Simulation summary

* P63/mmc Ti2GaC(0001) on Pnma YScO3(100): r²SCAN+rVV10 with HSE06 band edges (remark: this method failed a lab check: a barrier's change between two metals on one substrate) Ec − EF at the interface 1.62 eV, EF − Ev at the interface 4.68 eV
* As substituting for Si at the Al(001)/Si(001) interface, 2D concentration of 1.69×10¹⁴ atoms per cm²: r2SCAN (remark: a lone dopant may differ; an idealized interface; this method failed its lab check) Schottky barrier height for electrons 0.53 eV, Schottky barrier height for holes 0.25 eV
* tantalum trialuminide/zinc oxide (0001) interface: r²SCAN with HSE06 band edges (remark: this method failed its lab check) Ec − EF at the interface 0.15 eV, EF − Ev at the interface 2.35 eV
* YSn₃/AlGaN₂(0001) interface: r²SCAN with HSE06 band edges (remark: this method failed its lab check) Ec − EF at the interface 2.16 eV, EF − Ev at the interface 2.02 eV
* ScGa₂/N-terminated diamond(100) interface: r²SCAN with HSE06 band edges (remark: this method failed its lab check) Ec − EF at the interface 3.37 eV, EF − Ev at the interface 1.93 eV
* trinickel boride (011) on top of Y₂MoO₆(010): r²SCAN+rVV10 with HSE06 band edges (remark: this method failed a lab check: a barrier's change between two metals on one substrate) Ec − EF at the interface 0.42 eV, EF − Ev at the interface 2.92 eV
* bismuth(0001) coating on Mg-terminated potassium magnesium fluoride (001): r²SCAN+rVV10 with HSE06 band edges Ec − EF at the interface 4.91 eV
* I4/mcm CuAl2(211) on Cmcm InPO4(112): r²SCAN+rVV10 with HSE06 band edges (remark: this method failed a lab check: a barrier's change between two metals on one substrate) Ec − EF at the interface 0.81 eV, EF − Ev at the interface 3.72 eV
* amorphous HfTiO4 on 4H-SiC: r²SCAN with hybrid band edges (remark: a learned potential made the glass; this method failed a lab check: barrier for electrons) conduction-edge offset (HfTiO₄ relative to 4H-SiC) -0.003 eV
* S substituting for Ge or Si at the Ti₅Si₃(0001)/Si₀.₅Ge₀.₅(111) interface, 2D concentration of 1.88×10¹⁴ atoms per cm²: HSE06 (remark: another sort of site lies lower; a lone dopant may differ; an idealized interface; the same calculation in r2SCAN failed its lab check) Schottky barrier height for electrons 0.57 eV, Schottky barrier height for holes 0.35 eV
* CaPb₃/aluminum antimonide (001) interface: r²SCAN with HSE06 band edges (remark: this method failed its lab check) Ec − EF at the interface 0.60 eV, EF − Ev at the interface 0.97 eV
* pentatantalum trisilicide/silicon(100) interface, with interfacial Te: r²SCAN with HSE06 band edges (remark: this method failed its lab check) Ec − EF at the interface 0.38 eV, EF − Ev at the interface 0.74 eV